First-principles data

When BaGaB4O8(OH)·H2O in C2/c, no. 15 is calculated with r2SCAN meta-GGA, the Eg (r2SCAN, no SOC) is 5.87 eV.
We ran r2SCAN meta-GGA on Tl2HfBr2Cl4 in C2/m, no. 12 and found that its Eg (r2SCAN, no SOC) is 3.80 eV.
When Tl5AtF8 in I-4 is calculated with r2SCAN meta-GGA, the Eg (r2SCAN, no SOC) is 2.82 eV.
We ran r2SCAN meta-GGA on aluminum orthoarsenate (AlAsO4) in C2221, no. 20 and found that its Eg (r2SCAN, no SOC) is 4.97 eV.
When FeBe4Si in F-43m, no. 216 is calculated with r2SCAN meta-GGA, the Eg (r2SCAN, no SOC) is 0.87 eV.
When calcium heptafluorotantalate (CaTaF7) in P21/m, no. 11 is calculated with r2SCAN meta-GGA, the Eg (r2SCAN, no SOC) is 6.19 eV.
We ran r2SCAN meta-GGA on CsNaHgS2 in Cmme, no. 67 and found that its Eg (r2SCAN, no SOC) is 2.85 eV.
We ran r2SCAN meta-GGA on RbK3Na2Bi2 in P3m1, no. 156 and found that its Eg (r2SCAN, no SOC) is 0.40 eV.